MgAl2S2Se2 in R-3m, -1.6% biaxial strain in the (0001) plane; MACE-MPA-0+D3(BJ) (machine-learned potential) (remark: without LO-TO splitting); top zone-centre optical mode: 572 cm-1
PtAu in #123, (110)-plane biaxial strain: +1%; PET-OMAD-S (machine-learned potential) (remark: without LO-TO splitting); top zone-centre optical mode: 173 cm-1
Mo3Pt in Pm-3m; EAM (force field) (remark: without LO-TO splitting); top zone-centre optical mode: 190 cm-1
WRu3N4 in P-3m1; PET-MAD-S 1.6 (machine-learned potential) (remark: without LO-TO splitting); top zone-centre optical mode: 539 cm-1